compound; space group; system; theory; remark; result
rhombohedral Y3N2; R-3m; -; r2SCAN+SOC; -; D(E) averaged from about 0.2 eV below to about 0.2 eV above EF 0.581 states/eV per atom
rhombohedral Pt2CuIn4(10-11); R-3m; 7.4 Å thick film; BEEF-vdW; -; D(E) averaged from about 0.2 eV below to about 0.2 eV above EF 0.427 states/eV per atom
tetragonal Ca4In2O(110); I41/amd; 8.6 Å thick film; DFT-PBEsol; -; D(E) averaged from about 0.2 eV below to about 0.2 eV above EF 0.497 states/eV per atom
tetragonal Ca6ZnAl(100); I4/mmm; 13.2 Å thick film; DFT-HSE06; doubtful; D(E) averaged from about 0.2 eV below to about 0.2 eV above EF 0.705 states/eV per atom
Mg2Ru2Sn; -; (100)-oriented slab, thickness: approx. 10 Å, indexing: ordered cell, substitution: Cd for outermost Mg; DFT-r2SCAN; doubtful: the cells may be in different spin or electronic states, so their differences needn't come from the stated change; D(E) averaged from about 0.2 eV below to about 0.2 eV above EF 0.606 states/eV per atom
hexagonal Cu3Si(0001); P63/mmc; 6.1 Å thick film; DFT-r2SCAN; doubtful; D(E) averaged from about 0.2 eV below to about 0.2 eV above EF 0.336 states/eV per atom
orthorhombic ScMoB2; Amm2; -; rev-vdW-DF2; -; "D(E) averaged from about 0.2 eV below to about 0.2 eV above EF 0.378 states/eV per atom; avg. Fermi velocity vF 4.301 10⁵ m/s"
orthorhombic Ta3Nb2Fe(010); Cmmm; 13.5 Å thick film; r2SCAN+rVV10; -; "D(E) averaged from about 0.2 eV below to about 0.2 eV above EF 1.114 states/eV per atom; electron spin polarization in an energy window around EF 5.58 %; largest atomic spin magnetic moment 2.099 Bohr magnetons"
Sc2N; P63mc; (11-20) surface, 6.4 Å film; HISS; -; D(E) averaged from about 0.2 eV below to about 0.2 eV above EF 0.747 states/eV per atom
PtBi2; Pnnm; -; v2-sregTM; doubtful; D(E) averaged from about 0.2 eV below to about 0.2 eV above EF 0.388 states/eV per atom
Y2NBi; P4/nmm; -; mBEEF; -; D(E) averaged from about 0.2 eV below to about 0.2 eV above EF 0.068 states/eV per atom
hexagonal ScCr6Ge6(10-11); P6/mmm; 3.8 Å thick film; DFT (LDA); doubtful: the cells may be in different spin or electronic states, so their differences needn't come from the stated change; D(E) averaged from about 0.2 eV below to about 0.2 eV above EF 0.576 states/eV per atom
monoclinic Mo2PtPd6; C2/m; -; TM; -; D(E) averaged from about 0.2 eV below to about 0.2 eV above EF 0.950 states/eV per atom
hexagonal BaMgCu2(11-20); P63/mmc; 9.0 Å thick film; DFT-PBEsol; -; D(E) averaged from about 0.2 eV below to about 0.2 eV above EF 0.552 states/eV per atom
rhombohedral YZrN2; R-3m; -; r2SCAN+SOC; -; "D(E) averaged from about 0.2 eV below to about 0.2 eV above EF 0.233 states/eV per atom; avg. Fermi velocity vF 8.387 10⁵ m/s"
tetragonal Ni4AgAl5(110); P4/mmm; 6.1 Å thick film; DFT-PBEsol; -; D(E) averaged from about 0.2 eV below to about 0.2 eV above EF 0.469 states/eV per atom
orthorhombic TiNbMoCo(010); Imm2; 8.5 Å thick film; WC; -; D(E) averaged from about 0.2 eV below to about 0.2 eV above EF 1.159 states/eV per atom
hexagonal WMo2Ru3(11-20); P-6m2; 8.2 Å thick film; GAM; -; D(E) averaged from about 0.2 eV below to about 0.2 eV above EF 0.993 states/eV per atom
tetragonal PdNi4Cu4(001); I4/mmm; 7.1 Å thick film; DFT-r2SCAN; -; "D(E) averaged from about 0.2 eV below to about 0.2 eV above EF 0.652 states/eV per atom; largest atomic spin magnetic moment 0.771 Bohr magnetons"
hexagonal GdCd3(10-10); P63/mmc; 11.4 Å thick film; DFT-HSE06; doubtful; D(E) averaged from about 0.2 eV below to about 0.2 eV above EF 0.551 states/eV per atom
Sc4Co; I4/m; -; DFT-HSE06; -; D(E) averaged from about 0.2 eV below to about 0.2 eV above EF 0.669 states/eV per atom
tetragonal Sc2ZrIn(100); I4/mmm; 10.9 Å thick film; BEEF-vdW; -; D(E) averaged from about 0.2 eV below to about 0.2 eV above EF 1.691 states/eV per atom
tetragonal TiMo2; I4/mmm; -; r2SCAN+SOC; -; "D(E) averaged from about 0.2 eV below to about 0.2 eV above EF 0.787 states/eV per atom; avg. Fermi velocity vF 4.818 10⁵ m/s"
tetragonal Fe4Ni5; I4/mmm; -; DFT-HSE06; -; "D(E) averaged from about 0.2 eV below to about 0.2 eV above EF 0.384 states/eV per atom; electron spin polarization in an energy window around EF -46.77 %; largest atomic spin magnetic moment 3.309 Bohr magnetons"
rhombohedral Sc4HfAl2(10-11); R-3m; 12.3 Å thick film; DFT-HSE06; -; D(E) averaged from about 0.2 eV below to about 0.2 eV above EF 0.703 states/eV per atom
CaY2Te3; P-3m1; (11-20) surface, 10.9 Å film; optB88-vdW; -; D(E) averaged from about 0.2 eV below to about 0.2 eV above EF 0.637 states/eV per atom
trigonal Y2ZrN3(10-10); P-3m1; 8.7 Å thick film; DFT-r2SCAN; -; D(E) averaged from about 0.2 eV below to about 0.2 eV above EF 0.341 states/eV per atom
TiGaAl; I41/amd; (001) surface, 18.0 Å film; DFT-r2SCAN; -; D(E) averaged from about 0.2 eV below to about 0.2 eV above EF 0.420 states/eV per atom
tetragonal ordered ScTa0.5Nb0.5Ge; P-4m2; -; DFT-r2SCAN; -; D(E) averaged from about 0.2 eV below to about 0.2 eV above EF 0.919 states/eV per atom
WRu3; I4/mmm; (100) surface, 3.8 Å film; DFT-r2SCAN; -; D(E) averaged from about 0.2 eV below to about 0.2 eV above EF 1.442 states/eV per atom
monoclinic CoFe2Se4(010); C2/m; 5.2 Å thick film; BEEF-vdW; -; "D(E) averaged from about 0.2 eV below to about 0.2 eV above EF 0.698 states/eV per atom; electron spin polarization in an energy window around EF -28.67 %; largest atomic spin magnetic moment 2.061 Bohr magnetons"
tetragonal Ti3Zn2Ga(101); P4/mmm; 8.1 Å thick film; DFT (LDA); -; D(E) averaged from about 0.2 eV below to about 0.2 eV above EF 1.413 states/eV per atom